Computed values

When LuAuAg (space group I4mm) is calculated with MACE-MPA-0 (machine-learned potential), the bulk modulus K is 98 GPa.
We ran PET-OMat-S (machine-learned potential) on CuCoMg2O6 (space group R3, #146) and found that its bulk modulus K is 151 GPa.
We ran PET-OMAD-S (machine-learned potential) on Sr4CaCd (space group P4/mmm) and found that its bulk modulus K is 16 GPa.
When YbRbSe2 (space group P63/mmc, #194) is calculated with GGA-PBEsol, the bulk modulus K is 41 GPa.
We ran PET-OMat-S (machine-learned potential) on AuRuY (space group Imma, #74) and found that its bulk modulus K is 130 GPa.
We ran LDA on AlGaAsSb (space group P3m1, #156) (in the unit cell of GaAlPSb) and found that its bulk modulus K is 78 GPa.
We ran MACE-MPA-0 (machine-learned potential) on CaCoS2O8 (space group C2/m) and found that its bulk modulus K is 56 GPa.
We ran MACE-MPA-0 (machine-learned potential) on Fe2PtNi9 (space group P4/mmm) and found that its bulk modulus K is 212 GPa.
We ran AM05 on NbRb2I6 (space group Fm-3m, #225) and found that its bulk modulus K is 10 GPa.
When Ga2Ir2Fe2NbZr (space group P-4m2, #115) is calculated with MACE-MPA-0 (machine-learned potential), the bulk modulus K is 182 GPa.
When CCrMo (space group P3m1, #156) is calculated with PET-OMat-S (machine-learned potential), the bulk modulus K is 237 GPa.
We ran GGA-PBEsol on Ga2CdSiAs4 (space group I-42m, #121) and found that its bulk modulus K is 69 GPa.
When Ga2Mn3Ni3 (space group Pmmm, #47) is calculated with MACE-MPA-0 (machine-learned potential) (remark: not the ground state; doubtful: it relaxed to a cell whose proportions differ from the given one's by over 8%), the bulk modulus K is 128 GPa.
We ran PET-OMAD-S (machine-learned potential) on In3AlP3Bi (space group Pm) and found that its bulk modulus K is 56 GPa.
We ran LDA on PdZnIn4 (space group P4/mmm) and found that its bulk modulus K is 78 GPa.
When Mg4Ir8Al3Si (space group Pm-3m) is calculated with SevenNet-l3i5 (machine-learned potential), the bulk modulus K is 183 GPa.
We ran PET-OMat-S (machine-learned potential) on BiSnCu2Au2 (space group Cmmm, #65) and found that its bulk modulus K is 89 GPa.
We ran HSE on Mo3NbTi2 (space group R-3m, #166) and found that its bulk modulus K is 201 GPa.
When Ba3ScFe2O9 (space group P-3m1) is calculated with CHGNet 0.3.0 (machine-learned potential), the bulk modulus K is 102 GPa.
When BiInRbH (space group R3m, #160) is calculated with PET-OMAD-S (machine-learned potential), the bulk modulus K is 20 GPa.
When Ga2CuTa (space group P4/mmm, #123) is calculated with GGA-PBEsol, the bulk modulus K is 162 GPa.
We ran HSE on PNO (space group Cc, #9) and found that its bulk modulus K is 55 GPa. In the lab, PNO (cristobalite-type, I-42d) shows a bulk modulus of 59.8 GPa (single crystal, 298 K, fourth-order Birch-Murnaghan fit to 55 GPa, single-crystal X-ray diffraction).
We ran GGA-PBEsol on Ca4Sr4Ba (space group I4/mmm, #139) and found that its bulk modulus K is 14 GPa.
We ran PET-OMAD-S+D3(BJ) (machine-learned potential) on Na4AgCl5 (space group Immm, #71) (in the unit cell of KNa4Cl5) and found that its bulk modulus K is 22 GPa.
When CoLi3C4 (space group Immm, #71) is calculated with r²SCAN, the bulk modulus K is 72 GPa.
When Mg2Nb2Sc (space group I4/mmm) (on the lattice of Mg2Hf2Sc) is calculated with SevenNet-0 (machine-learned potential), the bulk modulus K is 48 GPa.
We ran GGA-PBEsol on CaB2O4 (space group Cccm, #66) and found that its bulk modulus K is 114 GPa.
When Sc2Hf5N3 (space group R-3m, #166) is calculated with PET-MAD-S 1.6 (machine-learned potential), the bulk modulus K is 122 GPa.
We ran PET-OMat-S (machine-learned potential) on Mo4Hf5 (space group P-3m1, #164) and found that its bulk modulus K is 137 GPa.
We ran PET-OMat-S (machine-learned potential) on Rh2MnTi (space group P4/mmm, #123) (remark: not the ground state) and found that its bulk modulus K is 148 GPa.
When Co3Fe3Mn (space group Fmm2, #42) is calculated with GGA-PBEsol, the bulk modulus K is 215 GPa.
When CoIrMo4Si2 (space group P-4m2, #115) is calculated with GGA-PBEsol, the bulk modulus K is 262 GPa.